{"formula": "C5O4Zr8", "sg": "C2/m", "case": "(311)-oriented surface", "xc": "r²SCAN", "E_surf [J m⁻²]": 1.46}
{"formula": "CrIn2SnAs4", "sg": "I-42m", "case": "(114) surface", "xc": "r2SCAN+rVV10", "E_surf [J m⁻²]": 0.78}
{"formula": "As2Ca9S6", "sg": "Pnma", "case": "(100)-oriented surface", "xc": "r²SCAN", "E_surf [J m⁻²]": 0.72}
{"formula": "Ta35MoN18", "sg": "Cm", "case": "(11-2) surface", "xc": "r²SCAN", "E_surf [J m⁻²]": 3.13}
{"formula": "GeSiZr", "sg": "Cmcm", "case": "(021)-oriented surface", "xc": "PBEsol", "E_surf [J m⁻²]": 1.48}
{"formula": "CuO4Tc", "sg": "P63mc", "case": "(10-13)-oriented surface", "xc": "r2SCAN+U+rVV10", "remark": "perhaps lowered by a distortion", "E_surf [J m⁻²]": 0.43}
{"formula": "CoGe2Sm", "sg": "Cmcm", "case": "(110)-oriented surface, spin-restricted", "xc": "r²SCAN", "E_surf [J m⁻²]": 1.32}
{"formula": "Ba2H4Pt", "sg": "Pnma", "case": "(210)-oriented surface", "xc": "r2SCAN+rVV10", "E_surf [J m⁻²]": 0.63}
{"formula": "HfO4Zr", "sg": "P212121", "case": "(011)-oriented surface", "xc": "r²SCAN", "E_surf [J m⁻²]": 1.60}
{"formula": "Ru4Sc3W", "sg": "R-3m", "case": "(01-15)-oriented surface", "xc": "r²SCAN", "E_surf [J m⁻²]": 2.49}
{"formula": "AlHf2LiN4", "sg": "Pc", "case": "(121)-oriented surface", "xc": "r²SCAN", "remark": "may be polar", "E_surf [J m⁻²]": 1.85}
{"formula": "CMo2Si3Zr3", "sg": "P63/mcm", "case": "(10-10)-oriented surface", "xc": "r²SCAN", "E_surf [J m⁻²]": 2.03}
{"formula": "BaFe8O24Sr11", "sg": "Cm", "case": "(110)-oriented surface", "xc": "r2SCAN+U", "E_surf [J m⁻²]": 0.91}
{"formula": "CuPt", "sg": "P4/mmm", "case": "(102)-oriented surface", "xc": "r²SCAN", "E_surf [J m⁻²]": 1.91}
{"formula": "Cu2Ti5O12", "sg": "P21/c", "case": "(100) surface", "xc": "r2SCAN+U", "E_surf [J m⁻²]": 0.56}
{"formula": "O4PdRu", "sg": "Cmmm", "case": "(131)-oriented surface", "xc": "r²SCAN", "E_surf [J m⁻²]": 1.27}